DFT results

We ran DFT (PBEsol) on the (0001) surface of LiHf2N3 (P-3m1) (remark: may be polar) and found that its surface energy is 1.93 J/m2.
We ran r2SCAN meta-GGA on the (112) surface plane of V2W intermetallic (Cmme, no. 67) and found that its work function is 4.58 eV.
When WC (tungsten carbide) (Pm-3m, no. 221) is calculated with r2SCAN meta-GGA, the density is 13.13 g/cm³, the energy above competing phases is 865 meV/atom, the cohesive energy is 7.10 eV/atom and the states at Fermi level is 0.62 per eV per atom. As measured, WC (P-6m2) has a density of 15.67 g/cm³. As measured, WC (hexagonal, P-6m2) has a cohesive energy of 8.31 eV per atom (atomization energy from thermochemical data at 298 K).
We ran r2SCAN meta-GGA on a neutral Al vacancy in TiAl4C4 (P-3m1) and found that its change of the net moment by a vacancy is 0.00 μB.
We ran r²SCAN+rVV10 on needle-like SrHfSe3 (Pnma) and found that its formation energy is -1.86 eV/atom.
When Li12Al13O26 (lithium aluminum oxide) (R-3, no. 148) is calculated with r2SCAN meta-GGA, the bulk modulus is 148 GPa.
When KBiWMoO8 (C2) is calculated with r²SCAN+rVV10, the formation energy is -2.13 eV/atom.
We ran band alignment (HSE06, as a correction to r²SCAN+rVV10) on the (010) surface of GaVI2Cl (Cmcm) (against: Si) and found that its barrier for electrons from silicon by HSE06 at the most stable face is 1.98 eV, its barrier for holes from silicon by HSE06 at the most stable face is -0.37 eV and its limiting barrier from silicon by HSE06 is -0.37 eV.
When Mg2Zn16P6Se9 (F222, no. 22) is calculated with a fit to the RPA's screening (on r²SCAN's bands), the inverse range of the screening is 1.22 Å⁻¹.
When TaNi2SbTe2 (P21/m) is calculated with r²SCAN+rVV10, the exfoliation energy is 29.1 meV/Å² and the exfoliation energy without the dispersion term is 10.2 meV/Å².
When RbW18Mo8Bi4 intermetallic (P4/mmm, no. 123) is calculated with r2SCAN meta-GGA, the density is 14.13 g/cm³, the energy above competing phases is 75 meV/atom, the cohesive energy is 6.36 eV/atom and the states at Fermi level is 0.36 per eV per atom.
When Zn9Se8Cl2 (P4_2/nmc, no. 137) is calculated with HSE06 hybrid DFT, the calculated band gap is 2.66 eV.